DFT results

Crystal, System, Functional, Remark, Silicon 2p core-electron binding energy relative to its average inside the Si with the defect absent [eV]
SiO₂ film on the Si(001) substrate in model 2, "Si atom (bonded to 1 H at 1.48 Å, 2 O at 1.61 to 1.64 Å and 1 Si at 2.36 Å; bonded to the added H; 0.6 Å into the Si from the interface) at a regular Si-Si bond with added 2 H (charge 0; 1.3 Å into the Si from the interface) in a stack", HSE06 ΔSCF, "atoms' shifts narrowly missed their lab check; one small model of the interface; atoms move off their sites; the named bond stays whole, and another breaks; the frozen core made Si's shifts 12% too large in test molecules", 1.80